Computed values

Q: What does optB88-vdW on rev-vdW-DF2 geometries give for an ordered monolayer of the phosphonic acid C11H25O3P (R-PO(OH)2 → RPO3H* + ½ H2, R = undecyl) on bare Ni(111) substrate (1-molecule cell, 3.21 molecules/nm²) (remark: not checked against measurements; noisy by about 0.05 eV)?
A: The work function of the surface without the monolayer is 5.38 eV.

Task: estimate the r2SCAN+rVV10 result for the removal of one surface atom as H2O(g) on tetragonal SrTiO₃(001), SrO-ended, hydroxylated and restructured, bearing OH bridged between two Sr as well as lattice OH, with 5.0 HF nm⁻² adsorbed (1.21 nm² slab cell) (remark: not checked against measurements; a rebuilt layer, which a real surface needn't reach; an upper bound).
Answer: ΔE_rem (minimum over sites found, any ligands supplied by the surface) 0.85 eV

Task: estimate the PBEsol on rescaled r2SCAN geometries result for interstitial Ar (Arᵢ) diffusion in orthorhombic titanium monosilicide (Pnma, orthorhombic) (remark: not checked against measurements; the small cell strains the interstitial, raising its energy; the small cell strains the saddle, raising its energy; one hop wasn't confirmed by a DFT saddle, so a barrier may be higher).
Answer: [010] migration barrier ΔE_mig without zero-point vibrational energy (ZPVE) 1.29 eV and diffusion barrier along [010] with r2SCAN zero-point correction 1.28 eV

Task: estimate the r2SCAN+rVV10 with HSE06 band edges result for Ta incorporated on the Ga sublattice (Ta_Ga) in tetragonal AlGaSb₂ (P4̄m2, tetragonal) (atomically ordered alloy) (remark: such peaks were too low in GaN).
Answer: PL peak position for radiative electron capture by the +1 charge state 0.73 eV

Q: What does HSE06 on r2SCAN geometries give for an In atom (bonded to 5 O; 3.88 Å from the defect) at an O vacancy holding one H (charge -1; as H on metal; the missing O was bonded to 1 In, 1 Ga and 1 Zn; nearest metals Ga at 1.7 Å, In at 2.2 Å, Zn at 2.4 Å, Zn at 3.1 Å and Zn at 3.2 Å) in amorphous In-Ga-Zn oxide (In:Ga:Zn = 1:1:2) (remark: such values missed their lab check, which had only other elements; a learned potential made the glass; it may ionize in a larger cell; metals trap two of the electrons, and in HSE06 such forms are almost never as stable as charge +1)?
A: The ¹¹⁵In C_Q is 240 MHz.

Q: What does PBE0-D3(BJ) on r2SCAN+rVV10 geometries give for the reaction Si-O + NH3 → Si-NH2 + H-O of one molecule with one Si-O bond in Si₃₀B₈O₇₂ glass (a borosilicate with cation ratio B:Si = 4:15) (single typical site: bond length 1.61 Å, Si under attack with 4 O neighbors, departing O with 2 Si neighbors and a bond angle of 148°) (remark: not checked against measurements; the glass is a bond-switching model)?
A: The relative energy ΔE of the reactant complex (free gas + empty glass = 0) is -0.42 eV.

Task: estimate the DFT (PBEsol) result for O substituting for N at the Σ7 (21-30) twin boundary in WC-type TaN (one solute atom per 0.90 nm²) (remark: not checked against measurements; the cut leaves faces that lie above the crystal's plain ones).
Answer: change in ideal work of separation per segregant atom, Rice-Wang thermodynamic model, segregant remaining at its as-fractured site (negative if embrittling) 0.45 eV

Task: estimate the r2SCAN on r2SCAN+rVV10 geometries result for a Cl atom (bonded to 3 W of the surface) of the adsorbed product of the step AlCl3 → AlCl2* + Cl* on bare W(110) (coverage 0.88 per nm²) (remark: the product may have lower forms).
Answer: Bader effective charge of chlorine in the ground state -0.62 e, final-state Bader charge of Cl, including the core-hole charge -0.11 e and Bader electrons gained by the adsorbate upon core-hole creation (overestimates the charge transfer) 0.53

Q: What does HSE06 on r2SCAN geometries give for Si₃Ge (space group P-4m2) in which Cd replaces 2.08% of the Si atoms (7.5×10²⁰ cm⁻³) (ordered alloy host, neutral dopants in a periodic supercell, site with 2 Si and 2 Ge neighbors, lattice fixed at undoped r2SCAN values, C_2v site, without spin-orbit coupling) (remark: not checked against measurements; another form is close in energy, and other methods may prefer it)?
A: The VBM shift upon doping, with host-core alignment is 0.399 eV, the Bloch spectral weight of the VB edge is 69 %, the fraction of the valence band edge state on cadmium is 8.8 %, the E_C(doped) − E_C(undoped) with the host cores aligned is 0.062 eV, the Bloch spectral weight of the CB edge is 95 % and the atom-projected weight of Cd at the conduction band edge E_C is 1.1 %.

Q: What does RPBE//rev-vdW-DF2 give for the reaction cyclo[CH2CH2CH2CH2CH]* → cyclo[CH2CH2CH2CHCH]* + H* on Al-terminated Ni2Al3(10-11)?
A: The forward activation barrier from the adsorbed reactant is 1.09 eV.

Q: What does LAK on r2SCAN geometries give for cubic SrTiO₃ (Pm-3m) with Ta at 3.7% of the Ti positions and a dopant density of 6.2 × 10²⁰ /cm³ (regularly spaced neutral dopants, constrained to the pristine r2SCAN cell, no SO coupling) (remark: not checked against measurements; forms that distort the whole host were lower)?
A: The Fermi level relative to the conduction band minimum is 0.110 eV.

Task: estimate the r2SCAN-D4//ωB97X-D3(BJ) result for the encounter complex of InCl₃ and SiHCl preceding the gas-phase insertion that yields In(SiHCl₂)Cl₂ (spin-zero state) (remark: not checked against measurements).
Answer: enthalpy change from the free reactants at 298 K -106.6 kJ mol⁻¹

Q: What does DFT (r2SCAN) give for an Al–F defect pair (Al_Ge–Fᵢ) in diamond-cubic germanium (at the measured lattice, charge 0, C1 but nearly Cs symmetry, local vibrational mode: the highest of 4, shared by the defect's Al and F) (remark: the cell may be too small)?
A: The proportion of the vibrational mode's kinetic energy localised on the fluorine of the defect is 0.73, the proportion of the vibrational mode's kinetic energy localised on the aluminum of the defect is 0.26 and the angle between ⟨111⟩ and the displacement of the defect F atom is 7 degrees.

Task: estimate the DFT (r2SCAN) result for a Si–vacancy defect pair (Si_B–V_B) in cubic boron nitride (F4̄3m, cubic) (net charge -2 e).
Answer: average net Bader charge of 4 boron atoms at a distance of 3.3 Å from the defect centre 2.20 e and QTAIM charge of a single B atom 3.7 Å away from the defect centre 2.20 e

Task: estimate the BEEF-vdW on rev-vdW-DF2 geometries result for an ordered monolayer of the thiol C11H24OS (R-SH → RS* + ½ H2, R = 11-hydroxyundecyl) on bare Ag(111) substrate (2-molecule cell, 3.97 molecules/nm²) (remark: not checked against measurements).
Answer: work function of the surface without the monolayer 4.67 eV

Task: estimate the r2SCAN on r2SCAN+rVV10 geometries result for a surface Ga atom (bonded to 3 As, and to Cl of the adsorbate; 0.4 Å below the adsorbate-free surface's top heavy atom; one of 2 alike) beside intact adsorbed TiCl4 on clean GaAs(110) (adsorbed at a surface density of 0.74 × 10¹⁴ per cm²).
Answer: Bader effective charge of gallium in the ground state 0.83 e and final-state Bader charge of Ga, including the core-hole charge 0.79 e

Q: What does r2SCAN+rVV10 give for a single Al atom adsorbed at the B step edge (triangular microfacet) of Ir(111) (remark: the program warned about an electronic state)?
A: The shortest distance to an Ir atom at the bottom of the step is 2.46 Å, the Bader charge at the foot of the step is 1.63 e and the magnitude of the Hirshfeld-partitioned spin moment at the step foot is 0.00 μ_B.

Q: What does HSE06 ΔSCF on r2SCAN+rVV10 geometries give for a surface In atom (bonded to 3 P, and to As of the adsorbate; 0.5 Å below the adsorbate-free surface's top heavy atom) beside intact adsorbed AsH3 on bare InP(110) (coverage 0.68 per nm²) (remark: its lab check passed, but had no case like this; its calibration, in a metal, may not carry over)?
A: The In 3d5/2 core-level binding energy (CLBE, from the surface's pre-adsorption vacuum level, aligned to one measured peak) is 449.33 eV.

Q: What does DFT (r2SCAN) give for an O atom (bonded to 1 In and 2 Ga; to 3 Ga without the defect; 2.80 Å from the defect) at an O vacancy (charge +2; the missing O was bonded to 1 In and 2 Ga; nearest metals Ga at 2.0 Å, In at 2.0 Å, Ga at 3.0 Å, Ga at 3.1 Å and Ga at 3.5 Å) in a-InGaZnO (In:Ga:Zn = 2:3:1) (remark: such values missed their lab check; a learned potential made the glass)?
A: The oxygen-17 quadrupolar coupling C_Q is 5.67 MHz and the electric field gradient asymmetry parameter is 0.38.

Q: What does B3LYP-D4/C-PCM give for the second transition state in the aqueous cleavage of the Si-O bond of SiF3-OSn(OH)3 (a cluster model of a silicate of Sn) by water (3 further explicit waters, in pure water, associative path; at this point: H transfer)?
A: The Si–O(leaving group) distance is 1.619 Å and the imaginary frequency magnitude is 652 cm-1.

Q: What does LAK ΔSCF on r2SCAN geometries give for a Ga atom (neighbours O at 1.80, 1.84 and 1.91 Å; H at 1.59 Å; nearest metal Ga at 3.02 Å; 1.59 Å from the defect) at an O vacancy with one H 3.4 Å away (charge -1; as H on metal; the missing O was bonded to 2 Ga and 2 Zn; the metals nearest to the vacant site are Zn at 1.3 Å, Zn at 1.6 Å, Ga at 2.3 Å, In at 2.8 Å and Ga at 3.2 Å) in amorphous InGaZnO4 (cooled at 3 K/ps) (remark: not checked against measurements; a learned potential made the glass; it may ionize in a larger cell; metals trap two of the electrons, and in HSE06 such forms are almost never as stable as charge +1; without the cell's charged background, about 0.2 eV higher per unit of positive charge)?
A: The E_B(Ga 2p) − ⟨E_B(Ga 2p, defect-free film)⟩ is -0.34 eV.

Q: What does r2SCAN-D4/SMD//B3LYP-D4 with no outer waters give for the aqueous conversion of [Cu(C10H13N2O8)(H2O)]²⁻ (distorted tetrahedral, singlet, ligand bound by 1 amine N and 2 carboxyl O, protonated at amine N) to [Cu(C10H13N2O8)]²⁻ (tetrahedral, singlet, ligand bound by 1 amine N and 3 carboxyl O, protonated at amine N) (balanced by liquid water; ligand, in any protonation state: ethylenediaminetetraacetate) (remark: not checked against measurements)?
A: The standard Gibbs free energy change at 25 °C is 2.2 kJ mol⁻¹.

Q: What does PBEsol + non-self-consistent spin-orbit coupling on rescaled r2SCAN geometries give for OsSi (Pm-3m) (remark: not checked against measurements)?
A: The bulk Sharvin conductance per unit area in the [001] direction at 300 K is 0.355 ×10¹⁵ S/m².

Q: What does DFT (r2SCAN) give for a Zn atom (neighbours O at 1.94, 2.02, 2.03, 2.06 and 2.29 Å; nearest metal Zn at 2.97 Å; 2.92 Å from the defect) at interstitial H (charge +1; as a hydroxyl; nearest metals Zn at 2.3 Å, Zn at 2.5 Å, In at 2.7 Å, In at 2.7 Å and In at 2.7 Å) in indium zinc oxide (amorphous, 1 In per 2 Zn) (remark: such values missed their lab check; a learned potential made the glass; the sign means little, as η is near 1)?
A: The ⁶⁷Zn quadrupole coupling C_Q (eQV_zz/h) is -12.6 MHz and the electric field gradient asymmetry parameter is 0.97.

Q: What does binary-encounter-Bethe (BEB) theory on G0W0 levels//ωB97X-D3(BJ) give for gaseous BHEt (name: ethylhydridoboron) (remark: not checked against measurements)?
A: The total ionisation cross section σ_ion for 10 eV electrons is 0.265 Å², the total ionisation cross section σ_ion for 12 eV electrons is 0.518 Å², the total ionisation cross section σ_ion for 15 eV electrons is 1.33 Å², the total ionisation cross section σ_ion for 20 eV electrons is 3.35 Å², the total ionisation cross section σ_ion for 30 eV electrons is 6.21 Å² and the total ionisation cross section σ_ion for 50 eV electrons is 8.35 Å².

Q: What does harmonic transition-state theory on optB88-vdW//rev-vdW-DF2 give for the surface step SiH₃Cl* → SiH₂Cl* + H* on the Si-terminated (011) facet of MnP-structured RhSi (axis convention b < a < c) at 12.6 Si/nm² precoverage (slab cell with a surface area of 1.58 nm²) (remark: the same calculation in rev-vdW-DF2 missed its lab check on clean surfaces' barriers; the search may have missed a lower arrangement of the layer)?
A: The log10(k_1/s⁻¹), forward step, T = 200 °C is 7.4, the log10(k_1/s⁻¹), forward step, T = 300 °C is 8.1, the log10(k_1/s⁻¹), forward step, T = 400 °C is 8.6, the log10 of the reverse rate constant in s⁻¹ at 300 °C, per site at unit coverages is 2.5 and the base-10 logarithm of the reactive sticking coefficient at 300 °C is -3.5.

Task: estimate the B2GP-PLYP-D3(BJ)//ωB97X-D3(BJ) result for the polar dissociation of an isolated Cr(C₆H₆)(CO)₂ molecule to Cr(C₆H₆)(CO)⁻ and CO⁺ by electron impact (remark: not checked against measurements; a ground state's spin is unsure; spin-contaminated).
Answer: E_th (thermochemical, 0 K) 15.54 eV

Task: estimate the r2SCAN + one-dimensional multiphonon theory with HSE06 coupling result for Mn on Ti's site in rutile TiO2 (P42/mnm) (net spin 3 μB at charge 0 and 4 μB at charge -1) (remark: depends on the cell's size; from an extrapolated curve; such values missed their lab check badly, and real capture can be far faster).
Answer: electron trapping cross-section at 300 K, direct multiphonon mechanism, trap charge 0 before capture 3.4e-16 cm²

Task: estimate the r2SCAN+rVV10 result for the ligand transfer F* + SiCl4 → Cl* + SiFCl3, which hands Cl to a top Al atom (originally bonded to 2 O and 2 F; already with 1 Cl in place of as many F) on fluorinated α-phase Al₂O₃(0001) with 10.2 F per square nanometre (1.37 nm² slab cell) (remark: this method missed its lab check on barriers; a lower path may exist; other bonds change too; the product has a lower form; the starting surface has a lower form).
Answer: overall activation energy with desorption included, taken as the largest climb from any state to a later one 2.45 eV

Q: What does r2SCAN on r2SCAN+rVV10 geometries give for the reaction Si-N + CH3OH → Si-OCH3 + H-N of one molecule with one Si-N bond in amorphous SiBCN with 8 at.% H (Si₂₈B₂₄N₅₄C₈H₁₀ model) (at the bond with the most stable TS found) (remark: barely checked against measurements; the glass is a bond-switching model; this glass's gap and easiest reactions may be those of defects; probably about 0.2 eV too low, to judge by coupled cluster on molecules)?
A: The barrier to reaction from the molecule's energetically most favourable state beside the bond is 0.42 eV.

Q: What does PBE0-D3(BJ)/SMD//B3LYP-D4 give for Si-Si bond cleavage in SiH₂(SiH₃)-SiH₃ (a cluster model of silicon) by OH⁻ in aqueous solution (explicit solvation by 4 further H2O, 1 mol dm⁻³ etchant, by an associative mechanism) (remark: this method missed its lab check; the change with temperature is unreliable)?
A: The log10 k (Eyring, per bond, k in s⁻¹, 80 °C, 1 M etchant) is 2.3.

Q: What does r2SCAN+rVV10 give for the ligand transfer Cl* + HCOOH → HCOO* + HCl, which hands HCOO to a top Hf atom (originally bonded to 4 O and 3 Cl) on surface-chlorinated monoclinic HfO₂(1̄11) (Cl coverage: 9.2 atoms/nm²) (1.31 nm² slab cell) (remark: not checked against measurements; a far lower form of the product probably exists; includes a rearrangement after desorption; includes the strain of a crowded layer; the product has a lower form)?
A: The product desorption energy is -0.24 eV.